Relaxed structures from a DFT study of interstitial H near the interface of amorphous SiO2 on β-Ga2O3(010)

They can include metastable forms and reference structures, such as a clean host or a free molecule. Learned potentials proposed many of the starting structures, and made any amorphous part.

A periodic cell (Ga64HO176Si40, charge -1), relaxed in r2SCAN:
281
Lattice="12.2476 0 0 -2.7362 11.2917 0 0 0 24.9266" pbc="T T T"
O 1.23 3.099 0.12
O 9.957 2.714 0.448
O 8.775 5.132 0.373
Ga 9.809 6.733 0.49
O 7.641 10.503 0.532
Ga 0.231 4.526 0.61
Ga 6.744 5.084 0.566
Ga 4.106 0.909 0.707
O 6.116 1.351 0.845
O 5.248 4.181 0.795
O 4.609 7.036 0.816
O 8.429 8.065 0.792
O 3.996 9.623 0.799
O 1.134 6.091 0.899
O 2.206 0.661 1.041
O 0.523 8.764 0.986
Ga 5.591 10.375 1.006
Ga -2.177 11.222 1.047
Ga 2.893 6.398 1.24
O -1.491 6.806 2.074
O -0.704 4.112 2.199
Ga 0.42 7.443 2.245
Ga 2.919 9.543 2.235
O -2.227 9.782 2.223
O -0.007 1.183 2.348
Ga 4.464 3.821 2.329
O 6.945 5.89 2.307
Ga 7.104 1.532 2.429
O 3.785 2.114 2.378
O 7.845 3.223 2.384
Ga 9.764 3.394 2.419
Ga 5.678 7.204 2.433
O 6.352 8.93 2.369
O 1.788 10.945 2.378
O 8.379 0.194 2.517
Ga 1.889 1.75 2.516
O 3.161 5.123 2.531
O 2.442 7.713 2.519
Ga 8.284 9.065 2.528
O 9.26 4.812 3.749
Ga 9.892 6.557 3.734
Ga 11.239 0.88 3.839
Ga 0.293 4.289 3.776
Ga 7.256 4.559 3.795
O 0.039 8.491 3.816
O 3.98 9.635 3.837
Ga -1.085 9.92 3.761
O 2.276 0.384 3.921
Ga 4.312 0.66 3.922
O 6.129 1.297 3.945
O 10.021 2.247 3.858
O 1.544 2.956 3.89
O 5.425 3.984 3.908
O 0.87 6.048 3.851
O 8.614 7.872 3.893
O 7.835 10.426 3.895
Ga 2.877 6.319 4.034
O 4.735 6.923 3.955
Ga 5.803 10.21 3.966
O -0.683 4.024 5.314
O -1.458 6.711 5.334
O -0.049 1.073 5.399
Ga 1.79 1.672 5.413
O 3.775 1.962 5.392
O 7.767 3.185 5.351
Ga 9.736 3.421 5.392
Ga 4.406 3.727 5.443
O 7.035 5.697 5.367
Ga 0.368 7.331 5.393
O 2.356 7.615 5.424
O 6.366 8.824 5.393
Ga 2.993 9.376 5.359
O -2.047 9.686 5.352
O 1.748 10.72 5.42
O 8.365 0.059 5.474
Ga 7.153 1.435 5.461
O 3.154 5.085 5.467
Ga 5.791 7.04 5.471
Ga 8.366 9.082 5.452
O 9.967 2.172 6.844
Ga 0.345 4.198 6.836
O 9.236 4.703 6.83
O 2.291 0.317 6.91
Ga 11.209 0.835 6.942
O 6.104 1.17 6.939
O 1.558 2.831 6.893
Ga 7.237 4.472 6.89
O 0.898 5.965 6.895
Ga 9.775 6.48 6.873
O 8.577 7.869 6.904
O 0.116 8.442 6.948
O 3.992 9.523 6.901
Ga -1.066 9.838 6.929
O 7.85 10.372 6.928
Ga 4.277 0.591 6.968
O 5.391 3.897 6.989
Ga 2.919 6.23 7.003
O 4.787 6.827 6.989
Ga 5.837 10.112 6.955
O 7.745 3.067 8.332
O -0.667 3.916 8.331
Ga 1.801 1.597 8.382
Ga 9.754 3.303 8.357
O 7.123 5.674 8.405
O -1.514 6.607 8.437
O 2.345 7.54 8.419
O 6.345 8.797 8.437
Ga 2.967 9.298 8.42
O 8.327 0.015 8.452
O -0.028 0.957 8.468
Ga 7.069 1.344 8.495
O 3.786 1.923 8.456
O 3.146 5.016 8.472
Ga 5.835 6.988 8.531
Ga 0.336 7.192 8.475
Ga 8.341 9.047 8.461
O -2.061 9.592 8.463
O 1.747 10.667 8.479
Ga 4.442 3.703 8.622
O 9.317 4.562 9.767
O 2.284 0.151 9.902
O 10.084 2.075 9.862
O 1.484 2.701 9.881
Ga 0.315 4.097 9.859
Ga 7.356 4.348 9.892
O 0.896 5.834 9.915
O 8.516 7.839 9.925
O 3.962 9.55 9.932
Ga 5.813 10.119 9.927
Ga 4.232 0.554 10.037
O 6.024 1.174 9.997
Ga 2.882 6.224 9.969
Ga 9.69 6.408 9.957
O 4.774 6.858 10.002
O 7.801 10.352 9.968
Ga 11.286 0.736 10.075
O 5.513 4.093 10.076
O -0.098 8.166 10.07
Ga -1.115 9.674 10.065
O 7.844 3.079 11.229
Ga 1.821 1.495 11.347
Ga 9.724 3.223 11.301
O 2.359 7.488 11.295
O 3.658 1.858 11.371
O -0.628 3.781 11.437
O 3.494 5.06 11.373
O 7.226 5.674 11.421
Ga 5.309 5.752 11.388
O 8.081 0.076 11.509
Ga 8.123 8.882 11.533
Ga 3.042 9.133 11.482
O -2.271 9.561 11.542
Ga 6.966 1.546 11.555
O 6.22 9.12 11.606
O 1.658 10.41 11.649
O 0.084 0.829 11.686
Ga 0.57 7.126 11.673
O 9.848 6.084 11.752
Ga 3.462 3.477 12.145
Si 8.403 6.19 12.519
O 1.68 3.134 12.582
Si 5.392 10.139 12.625
O -0.589 11.162 12.605
O 0.077 8.542 12.727
Si -2.305 10.756 12.727
Si 0.322 4.081 12.784
O 0.583 5.647 12.79
O 9.771 2.32 12.876
O 8.115 7.695 12.926
Si 0.598 10.038 12.887
O 5.885 1.5 12.982
O 3.986 9.479 12.964
O 8.275 10.422 13.02
O 5.098 6.268 13.15
O 4.616 3.734 13.708
O 8.503 5.217 13.809
O 5.99 10.715 14.004
O -0.384 3.404 14.071
Si 5.729 2.509 14.181
H -2.071 10.666 14.193
Si 10.53 2.493 14.266
Si 4.549 5.365 14.32
O 1.09 10.101 14.45
Si 7.541 10.82 14.437
O 7.097 3.199 14.583
O 2.997 5.517 14.799
O 10.796 0.999 14.874
Si 8.311 4.168 15.008
O 9.614 3.294 15.333
O 5.071 1.795 15.448
O 1.318 7.555 15.528
O 5.524 5.391 15.584
O 7.703 9.81 15.693
Si 1.287 9.184 15.774
Si 2.315 6.356 16.024
O 7.935 4.889 16.402
O 7.105 7.339 16.382
O 2.707 9.581 16.445
O 5.222 9.176 16.503
Si 6.653 5.83 16.651
O 3.583 7.101 16.718
Si 6.799 8.888 16.662
O 0.185 9.53 16.925
Si 4.657 1.995 16.975
O 3.14 1.464 17.074
O 1.597 5.322 17.082
Si 3.84 8.655 17.117
O 4.718 3.552 17.43
O 5.618 1.17 17.987
O 6.127 5.59 18.172
O 7.069 9.135 18.222
O 0.854 1.928 18.314
O 10.572 2.202 18.395
O 8.825 11.027 18.376
Si 2.358 1.394 18.481
O 8.016 2.004 18.548
Si 0.022 9.694 18.53
Si 1.107 5.495 18.642
Si 5.294 4.329 18.745
O 3.743 8.648 18.744
O -0.504 5.402 18.77
Si 11.773 1.256 18.896
O 1.627 6.978 18.981
O -1.098 8.638 19.002
O -0.469 11.163 18.964
Si 6.552 1.736 19.187
Si 9.296 2.69 19.25
Si 7.896 10.014 19.253
O 9.4 4.295 19.383
O 1.381 9.484 19.387
O 3.139 2.322 19.541
O 6.105 3.238 19.629
Si 2.405 8.248 19.58
O 4.122 4.807 19.742
O 1.634 4.444 19.774
Si 10.576 5.287 19.888
O 9.847 6.694 20.119
Si 10.169 8.259 20.212
O 8.779 9.037 20.159
Si 3.006 3.752 20.303
O 6.949 10.848 20.27
O 6.477 0.716 20.428
O 11.711 1.15 20.533
O 9.325 2.114 20.767
O 2.714 7.893 21.111
Si 10.218 0.821 21.169
O -0.987 4.868 21.314
O -1.417 8.645 21.634
O 4.25 0.935 21.837
Si 5.771 0.401 21.859
O 3.213 3.406 21.873
O 3.269 10.135 22.215
Si 2.894 8.601 22.549
O 10.11 0.526 22.709
Si 3.435 2.008 22.775
O -0.255 2.858 22.842
Si 11.113 4.212 22.769
O 6.549 1.267 22.976
O 1.913 1.436 22.964
O 9.528 3.836 22.961
Si -1.864 8.721 23.172
O 4.104 7.734 23.253
O 1.546 8.447 23.432
O 8.834 9.294 23.364
O 10.356 7.264 23.818
Si 0.768 2.099 23.852
O -0.844 9.705 23.946
O -0.834 5.004 24.149
O 6.39 6.249 24.078
O 4.07 2.205 24.216
Si 5.313 7.416 24.254
O 6.246 8.795 24.311
Ga 10.207 0.941 24.445
Si 7.023 1.584 24.443
O 7.509 3.162 24.43
O -0.144 0.874 24.517
Si 9.028 3.733 24.471
Si 0.718 9.435 24.478
O 1.547 10.782 24.488
Si 7.826 9.096 24.587
O 8.345 0.65 24.769

A periodic cell (Ga64HO176Si40, charge +1), relaxed in r2SCAN:
281
Lattice="12.2476 0 0 -2.7362 11.2917 0 0 0 24.9266" pbc="T T T"
O 1.242 3.111 0.126
O 9.963 2.742 0.432
O 8.777 5.152 0.35
Ga 9.806 6.753 0.478
O 7.643 10.52 0.525
Ga 0.257 4.549 0.618
Ga 6.747 5.119 0.554
Ga 4.123 0.94 0.691
O 6.122 1.376 0.824
O 5.266 4.193 0.777
O 4.621 7.052 0.809
O 8.424 8.082 0.768
O 3.98 9.633 0.779
O 1.144 6.123 0.887
O 2.222 0.685 1.01
O 0.553 8.809 1.001
Ga 5.573 10.389 0.99
Ga -2.15 11.228 1.016
Ga 2.904 6.423 1.231
O -1.485 6.829 2.053
O -0.703 4.138 2.187
Ga 0.431 7.462 2.233
Ga 2.91 9.559 2.223
O -2.219 9.795 2.191
O 0.004 1.199 2.309
Ga 4.473 3.847 2.31
O 6.954 5.918 2.294
O 6.346 8.956 2.348
Ga 7.102 1.56 2.412
O 3.79 2.142 2.355
O 7.846 3.25 2.365
Ga 9.763 3.423 2.403
Ga 5.684 7.228 2.425
O 1.798 10.976 2.353
O 8.371 0.216 2.495
Ga 1.892 1.786 2.472
O 3.164 5.141 2.515
O 2.451 7.728 2.517
Ga 8.282 9.094 2.492
O 9.261 4.835 3.74
Ga 9.893 6.582 3.708
Ga -1.071 9.948 3.715
Ga 11.243 0.904 3.79
O 10.023 2.268 3.835
Ga 0.292 4.315 3.762
Ga 7.255 4.587 3.775
O 0.874 6.071 3.84
O 0.052 8.519 3.797
O 3.972 9.657 3.828
O 2.284 0.414 3.888
Ga 4.313 0.686 3.895
O 6.125 1.326 3.929
O 1.548 2.986 3.854
O 5.428 4.009 3.895
O 4.738 6.94 3.942
O 8.609 7.893 3.854
Ga 5.792 10.234 3.939
O 7.833 10.45 3.867
Ga 2.884 6.337 4.019
O -0.038 1.101 5.349
O 7.764 3.206 5.344
O -0.687 4.05 5.298
O -1.449 6.737 5.306
O -2.046 9.716 5.3
Ga 7.144 1.458 5.445
Ga 1.795 1.713 5.359
O 3.777 1.986 5.379
Ga 9.732 3.445 5.365
Ga 4.407 3.752 5.425
O 7.036 5.717 5.356
Ga 0.377 7.361 5.362
O 2.363 7.63 5.42
O 6.356 8.848 5.37
Ga 8.364 9.106 5.389
Ga 2.989 9.395 5.352
O 1.74 10.74 5.399
O 8.355 0.081 5.453
O 3.152 5.105 5.457
Ga 5.792 7.06 5.454
O 9.967 2.192 6.817
O 1.563 2.88 6.843
Ga 0.337 4.238 6.814
O 9.237 4.721 6.824
Ga 9.784 6.498 6.836
O 8.576 7.88 6.836
O 2.297 0.356 6.893
Ga 4.274 0.609 6.932
Ga 11.206 0.854 6.867
O 6.091 1.194 6.929
Ga 7.233 4.49 6.869
O 0.904 5.997 6.895
O 0.133 8.481 6.915
O 3.967 9.553 6.91
Ga -1.051 9.872 6.853
Ga 5.817 10.125 6.911
O 7.846 10.392 6.882
O 5.385 3.914 6.982
Ga 2.923 6.259 6.987
O 4.786 6.847 6.972
Ga 1.792 1.67 8.305
O 7.742 3.077 8.332
Ga 9.749 3.32 8.326
O -0.668 3.939 8.315
Ga 8.34 9.062 8.347
O 8.321 0.035 8.419
O -0.013 0.983 8.39
O 7.108 5.669 8.397
O -1.489 6.626 8.399
Ga 0.354 7.231 8.437
O 2.35 7.571 8.43
O 6.333 8.807 8.398
Ga 2.953 9.336 8.442
O -2.059 9.619 8.381
Ga 7.057 1.36 8.48
O 3.769 1.962 8.475
O 3.144 5.057 8.477
Ga 5.832 6.994 8.511
O 1.722 10.706 8.485
Ga 4.445 3.753 8.612
O 10.082 2.079 9.835
O 1.458 2.752 9.823
Ga 0.287 4.157 9.847
O 9.33 4.551 9.76
O 8.522 7.78 9.767
Ga 11.261 0.729 9.938
Ga 7.368 4.351 9.882
O 0.889 5.88 9.943
Ga 9.726 6.373 9.907
Ga -1.085 9.686 9.939
Ga 5.798 10.125 9.858
O 7.818 10.337 9.88
O 2.264 0.17 9.966
Ga 4.208 0.637 9.992
O 6.025 1.18 10.005
Ga 2.892 6.278 9.974
O 4.786 6.877 10
O -0.064 8.208 10.033
O 3.943 9.594 9.966
O 5.518 4.097 10.087
O 7.861 3.091 11.245
Ga 1.765 1.607 11.268
Ga 9.734 3.181 11.307
O 2.383 7.533 11.335
Ga 8.121 8.736 11.303
O 3.612 1.831 11.415
O -0.638 3.789 11.434
O 3.483 5.061 11.363
Ga 5.311 5.738 11.364
O 7.238 5.707 11.397
O 9.906 9.558 11.393
O 8.177 0.106 11.48
Ga 7.002 1.536 11.546
O 6.294 9.125 11.503
O 0.05 0.808 11.597
Ga 3.066 9.189 11.562
O 9.854 6.133 11.72
Ga 0.586 7.125 11.65
O 1.607 10.371 11.777
Ga 3.462 3.484 12.15
Si 8.411 6.23 12.491
Si -2.259 10.751 12.488
O 1.657 3.129 12.553
Si 5.555 10.153 12.569
O -0.033 8.474 12.731
Si 0.31 4.098 12.783
O 0.603 5.651 12.788
O 8.14 7.765 12.844
O 9.814 2.293 12.903
O -0.711 11.056 12.856
O 5.925 1.508 12.974
O 4.138 9.557 12.974
Si 0.541 9.938 12.955
O 5.104 6.254 13.131
O 4.612 3.724 13.709
O 9.042 10.429 13.712
O 8.467 5.296 13.81
O 6.428 10.622 13.822
O -0.374 3.432 14.086
Si 5.741 2.505 14.176
Si 10.528 2.541 14.309
Si 4.557 5.357 14.303
O 1.057 10.007 14.498
O 7.084 3.238 14.599
Si 7.783 10.854 14.655
O 3.004 5.502 14.8
O 10.778 1.104 15.046
Si 8.284 4.237 15.005
O 9.609 3.402 15.322
O 5.069 1.76 15.422
O 5.509 5.41 15.581
O 1.29 7.492 15.558
Si 1.247 9.114 15.819
O 7.695 9.883 15.934
Si 2.333 6.332 16.02
O 7.917 4.947 16.412
O 7.045 7.371 16.461
O 5.175 9.214 16.528
O 2.641 9.547 16.509
Si 6.609 5.847 16.673
O 3.569 7.092 16.751
Si 6.736 8.909 16.784
Si 4.635 1.932 16.947
O 0.114 9.415 16.951
O 3.14 1.331 17.063
O 1.587 5.297 17.094
Si 3.813 8.654 17.151
O 4.635 3.499 17.383
O 5.615 1.15 17.97
O 0.797 1.85 18.185
O 6.04 5.551 18.17
O 10.537 2.271 18.349
O 8.668 11.043 18.345
Si 2.287 1.301 18.427
O 6.937 9.1 18.367
O 7.959 2.099 18.544
H -0.758 6.616 18.489
Si -0.018 9.63 18.547
Si 5.179 4.293 18.701
Si 1.21 5.502 18.653
Si 11.701 1.265 18.831
O -0.543 5.705 18.81
O 3.743 8.663 18.779
O -0.592 11.074 18.946
O 1.674 6.975 18.996
O -1.086 8.484 19.026
Si 6.506 1.75 19.185
Si 9.266 2.729 19.226
Si 7.804 10.048 19.302
O 9.409 4.35 19.354
O 1.344 9.465 19.399
O 3.01 2.251 19.509
O 5.968 3.223 19.628
O 3.941 4.763 19.631
Si 2.417 8.275 19.623
O 1.478 4.369 19.756
Si 10.461 5.333 20.027
O 9.753 6.738 20.219
O 8.795 9.132 20.166
Si 2.9 3.675 20.271
Si 10.137 8.308 20.277
O 6.902 10.894 20.337
O 6.481 0.721 20.414
O 11.682 1.196 20.47
O 9.318 2.183 20.744
O 2.685 7.884 21.14
Si 10.21 0.892 21.175
O -0.955 4.889 21.315
O -1.4 8.702 21.654
Si 5.77 0.407 21.848
O 4.25 0.946 21.804
O 3.155 3.384 21.83
O 3.258 10.136 22.186
Si 2.883 8.615 22.573
O 10.132 0.643 22.715
Si 3.43 1.999 22.76
O -0.2 2.891 22.822
Si 11.153 4.226 22.799
O 9.564 3.878 22.949
O 6.552 1.267 22.958
O 1.918 1.417 22.968
Si -1.868 8.759 23.199
O 4.094 7.747 23.258
O 8.828 9.326 23.349
O 1.526 8.47 23.438
O 10.348 7.284 23.798
Si 0.788 2.107 23.858
O -0.858 9.734 23.988
O -0.789 5.044 24.146
O 6.399 6.278 24.06
O 4.08 2.233 24.184
Si 5.316 7.438 24.247
O 6.239 8.824 24.29
Si 7.031 1.598 24.422
O 7.519 3.172 24.383
O -0.14 0.892 24.506
Ga 10.212 0.964 24.472
Si 9.027 3.752 24.452
Si 0.722 9.472 24.489
O 1.549 10.818 24.457
Si 7.817 9.119 24.573
O 8.348 0.661 24.753

A periodic cell (Ga64HO176Si40, net moment 1 μB), relaxed in r2SCAN:
281
Lattice="12.2476 0 0 -2.7362 11.2917 0 0 0 24.9266" pbc="T T T"
O 1.204 3.111 0.124
O 8.739 5.104 0.328
O 9.952 2.719 0.423
Ga 9.763 6.715 0.527
Ga 0.14 4.504 0.606
Ga 6.745 5.235 0.557
O 7.836 10.54 0.577
Ga 4.114 0.882 0.69
O 6.13 1.303 0.812
O 5.409 4.123 0.783
O 8.417 8.072 0.799
O 3.918 9.64 0.762
O 4.77 7.123 0.851
O 2.192 0.651 1.004
Ga 2.808 6.296 0.954
O 0.488 8.808 0.992
Ga 5.524 10.334 1.009
Ga -2.219 11.235 1.016
O 0.921 6.041 1.087
O -1.568 6.83 2.109
Ga 4.462 3.865 2.248
O -0.785 4.09 2.207
Ga 0.404 7.449 2.23
Ga 2.859 9.485 2.203
O -2.219 9.807 2.22
O -0.023 1.218 2.304
O 3.787 2.138 2.332
O 6.994 5.951 2.328
O 1.776 10.944 2.345
Ga 7.084 1.545 2.393
Ga 1.881 1.801 2.427
O 7.837 3.228 2.385
Ga 9.723 3.381 2.416
O 3.163 5.145 2.435
Ga 5.693 7.254 2.441
O 2.427 7.664 2.441
O 6.354 9.002 2.374
O 8.363 0.21 2.492
Ga 8.289 9.114 2.508
Ga 0.265 4.328 3.734
Ga 9.833 6.573 3.741
Ga -1.062 9.955 3.71
Ga 11.237 0.913 3.796
O 1.526 2.993 3.822
Ga 7.229 4.593 3.757
O 9.228 4.815 3.792
O 0.058 8.524 3.799
O 3.953 9.649 3.811
O 2.275 0.431 3.881
Ga 4.296 0.69 3.859
O 6.107 1.321 3.916
O 9.982 2.24 3.866
O 5.415 4.01 3.863
O 0.861 6.06 3.905
Ga 2.871 6.344 3.904
O 4.734 6.953 3.944
O 8.57 7.908 3.886
Ga 5.775 10.243 3.933
O 7.833 10.464 3.903
Ga 1.786 1.742 5.321
O -0.707 4.049 5.287
O -1.47 6.751 5.319
Ga 0.373 7.359 5.348
Ga 2.975 9.396 5.335
O -2.045 9.73 5.304
O -0.039 1.117 5.356
Ga 7.123 1.465 5.428
O 3.768 2.002 5.373
O 7.738 3.21 5.37
Ga 9.706 3.459 5.355
Ga 4.393 3.777 5.388
O 3.149 5.132 5.414
O 7.018 5.726 5.36
Ga 5.776 7.072 5.447
O 2.361 7.635 5.411
O 6.339 8.865 5.394
Ga 8.356 9.13 5.39
O 1.727 10.747 5.384
O 8.331 0.088 5.453
O 9.952 2.205 6.824
O 1.553 2.909 6.817
Ga 0.318 4.262 6.788
O 9.223 4.735 6.841
Ga 9.769 6.514 6.84
O 8.566 7.901 6.848
Ga -1.052 9.889 6.848
O 2.289 0.378 6.898
Ga 4.26 0.627 6.888
Ga 11.196 0.875 6.863
O 6.075 1.21 6.923
Ga 7.215 4.502 6.853
O 0.892 6.013 6.908
Ga 2.909 6.286 6.929
O 0.127 8.494 6.915
O 3.947 9.574 6.908
Ga 5.801 10.134 6.9
O 7.838 10.413 6.899
O 5.367 3.933 6.963
O 4.774 6.869 6.973
Ga 1.773 1.71 8.267
O 7.73 3.093 8.342
Ga 9.738 3.345 8.314
O -0.674 3.954 8.304
Ga 8.336 9.086 8.342
O 8.31 0.047 8.419
O -0.019 1.003 8.393
O 7.093 5.682 8.396
O -1.495 6.646 8.403
Ga 0.348 7.253 8.427
O 2.336 7.598 8.432
O 6.325 8.828 8.41
Ga 2.933 9.363 8.434
O -2.06 9.642 8.387
Ga 7.051 1.375 8.462
O 3.75 2.004 8.465
O 3.131 5.093 8.454
Ga 5.823 7.014 8.498
O 1.708 10.74 8.471
Ga 4.434 3.796 8.585
O 10.077 2.098 9.838
O 1.454 2.773 9.807
Ga 0.281 4.178 9.83
O 9.324 4.568 9.765
O 8.517 7.804 9.766
Ga 5.781 10.134 9.849
Ga 4.194 0.712 9.924
Ga 11.259 0.75 9.94
Ga 7.353 4.365 9.87
O 0.879 5.9 9.946
Ga 2.885 6.309 9.945
Ga 9.718 6.394 9.899
Ga -1.085 9.706 9.939
O 7.815 10.358 9.901
O 2.272 0.181 9.992
O 6.017 1.206 9.993
O 4.777 6.907 9.991
O -0.07 8.225 10.047
O 3.918 9.62 9.97
O 5.499 4.119 10.08
Ga 1.768 1.632 11.247
O 7.846 3.117 11.248
Ga 9.724 3.212 11.295
Ga 5.3 5.766 11.348
O 2.378 7.543 11.335
Ga 8.114 8.77 11.292
O 3.618 1.844 11.411
O -0.633 3.805 11.425
O 3.473 5.09 11.352
O 7.228 5.734 11.386
O 9.912 9.573 11.407
O 8.158 0.122 11.478
Ga 6.991 1.557 11.533
O 6.279 9.141 11.501
O 0.064 0.823 11.614
Ga 0.581 7.128 11.639
Ga 3.057 9.197 11.567
O 9.852 6.163 11.712
O 1.605 10.35 11.86
Ga 3.474 3.507 12.123
O 1.669 3.146 12.539
Si 8.403 6.258 12.471
Si -2.258 10.764 12.503
Si 5.541 10.17 12.562
Si 0.32 4.11 12.768
O 0.608 5.663 12.79
O 8.135 7.793 12.834
O -0.036 8.438 12.787
O 9.811 2.33 12.896
O -0.717 11.027 12.926
O 5.943 1.524 12.986
O 4.133 9.563 12.984
Si 0.524 9.908 12.989
O 5.095 6.293 13.116
O 4.64 3.756 13.679
O 9.029 10.444 13.726
O 8.466 5.316 13.782
O 6.413 10.648 13.816
O -0.357 3.443 14.075
Si 5.756 2.539 14.171
Si 10.531 2.577 14.297
Si 4.574 5.381 14.288
O 7.098 3.264 14.615
O 1.029 9.966 14.566
Si 7.761 10.893 14.648
O 3.027 5.5 14.807
O 10.773 1.139 15.031
Si 8.298 4.276 14.993
O 9.624 3.444 15.312
O 5.061 1.814 15.418
O 5.535 5.437 15.559
O 1.302 7.435 15.61
Si 1.32 9.034 15.814
O 7.653 9.957 15.954
Si 2.368 6.258 16.079
O 7.951 5.027 16.378
O 7.008 7.441 16.401
Si 6.631 5.902 16.646
O 5.122 9.263 16.603
O 2.568 9.514 16.677
O 3.594 7.091 16.751
H -0.823 9.033 16.753
Si 6.702 8.963 16.794
Si 4.638 2.015 16.945
O 3.116 1.47 17.049
O 0.06 9.348 17.01
O 1.671 5.221 17.126
Si 3.809 8.619 17.25
O 4.7 3.573 17.391
O 5.572 1.172 17.96
O 6.103 5.613 18.154
O 0.828 1.834 18.315
O 10.538 2.042 18.355
O 6.943 9.114 18.365
Si 2.364 1.418 18.474
O 7.981 1.957 18.498
O 8.854 10.893 18.499
Si 5.281 4.34 18.718
O -0.502 5.346 18.71
Si 1.108 5.429 18.663
Si 0.002 9.666 18.777
Si 11.754 1.163 18.93
O 3.735 8.559 18.865
O 1.586 6.945 18.955
O -0.379 11.177 18.98
O -1.202 8.67 19.053
Si 6.521 1.725 19.163
Si 9.28 2.61 19.195
O 9.42 4.215 19.263
Si 7.84 9.952 19.38
O 3.137 2.349 19.516
O 1.381 9.391 19.497
O 6.094 3.24 19.582
O 4.103 4.824 19.704
Si 2.401 8.121 19.689
O 1.622 4.426 19.826
Si 10.562 5.21 19.821
O 9.805 6.615 19.996
Si 3.024 3.762 20.324
Si 10.077 8.158 20.265
O 8.679 8.912 20.257
O 6.446 0.702 20.391
O 6.932 10.834 20.366
O 11.69 1.146 20.559
O 9.292 2.1 20.73
Si 10.196 0.845 21.217
O 2.663 7.704 21.196
O -1.014 4.842 21.25
O -1.434 8.505 21.641
Si 5.742 0.343 21.823
O 4.249 0.947 21.807
O 3.274 3.419 21.871
O 3.156 10.046 22.042
Si 2.895 8.543 22.581
Si 11.115 4.203 22.729
O 10.087 0.594 22.752
Si 3.465 2.015 22.78
O -0.216 2.876 22.779
O 1.937 1.472 22.941
O 9.536 3.827 22.921
O 6.575 1.088 22.971
O 4.201 7.834 23.244
Si -1.862 8.675 23.192
O 8.848 9.278 23.342
O 1.559 8.404 23.471
Si 0.782 2.129 23.825
O 10.349 7.244 23.87
O -0.821 9.687 23.877
O 6.477 6.378 24.039
O -0.817 5.008 24.081
O 4.103 2.203 24.213
O 7.533 3.052 24.322
Si 5.37 7.515 24.297
Si 7.054 1.497 24.417
Si 8.998 3.702 24.422
O 6.272 8.942 24.371
O 1.537 10.783 24.43
O -0.123 0.904 24.463
Ga 10.231 0.954 24.501
Si 0.718 9.429 24.471
Si 7.876 9.145 24.607
O 8.382 0.577 24.786
